DFT results

r2SCAN run on Sr2Cu6P5 (I4/mmm) finished: bulk modulus = 99 GPa
r2SCAN+rVV10 run on zincblende aluminium nitride finished: bulk modulus = 212 GPa; vs lab value: AlN (wurtzite, P63mc): bulk modulus 208 GPa
r2SCAN+rVV10 run on InAsS (Pnma) finished: bulk modulus = 23 GPa
r2SCAN+U run on PdCrSbO6 (P42nm) finished: bulk modulus = 223 GPa
r2SCAN+rVV10 run on RbHgSb (P63/mmc) finished: bulk modulus = 26 GPa
r2SCAN+rVV10 run on Ba2Bi2O2Te3 (C2/m) finished: bulk modulus = 37 GPa
r2SCAN+rVV10 run on Rb2PbSe2 (P21/c) finished: bulk modulus = 13 GPa
r2SCAN+rVV10 run on Rb3Au3Sb2 (R-3m) finished: bulk modulus = 22 GPa
r2SCAN run on Ti5CuBi3 (P63/mcm) finished: bulk modulus = 113 GPa
r2SCAN+U run on Gd2Ni(SO4)2(TeO3)2 (P-1) finished: bulk modulus = 50 GPa
r2SCAN run on MgGeP2 (I-42d) finished: bulk modulus = 71 GPa
r2SCAN+rVV10 run on wurtzite cadmium(II) selenide finished: bulk modulus = 54 GPa; vs lab value: bulk modulus 53 GPa
r2SCAN run on neodymium(III) carbodiimide (R-3c) finished: bulk modulus = 76 GPa
r2SCAN run on GdCoGa2 (Cmmm) finished: bulk modulus = 94 GPa
r2SCAN run on BeSiAsP (Cc) finished: bulk modulus = 92 GPa
r2SCAN+rVV10 run on ZnVAs2S6 (C2) finished: bulk modulus = 37 GPa
r2SCAN run on Cd2Si2SbP3 (C2) finished: bulk modulus = 72 GPa
r2SCAN run on TiPd2Al3 (P-3m1) finished: bulk modulus = 141 GPa
r2SCAN run on hexagonal ScRuSi finished: bulk modulus = 170 GPa
r2SCAN run on Mn2GeS4 (Pnma) finished: bulk modulus = 60 GPa
r2SCAN run on L12 TaRh3 (Pm-3m) finished: bulk modulus = 287 GPa
r2SCAN run on Li2HfTeO6 (R3) finished: bulk modulus = 139 GPa
r2SCAN run on LaCoSb2 (P4/nmm) finished: bulk modulus = 70 GPa
r2SCAN+rVV10 run on ZrRhSb (F-43m) finished: bulk modulus = 153 GPa
r2SCAN run on Co8Pt3 (I4/mmm) finished: bulk modulus = 216 GPa
r2SCAN run on MnNi7 (Fm-3m) finished: bulk modulus = 205 GPa
r2SCAN+rVV10 run on InTeSe (P21/c) finished: bulk modulus = 21 GPa
r2SCAN+U run on Ni7(PO4)6 (P-1) finished: bulk modulus = 108 GPa
r2SCAN+U run on CuTi2O5 (C2/c) finished: bulk modulus = 174 GPa
r2SCAN+U run on CuMg2IrO6 (P21/c) finished: bulk modulus = 130 GPa
r2SCAN+U run on LiMoP2O7 (P21) finished: bulk modulus = 67 GPa
r2SCAN run on Fe3CoGa (Cm) finished: bulk modulus = 165 GPa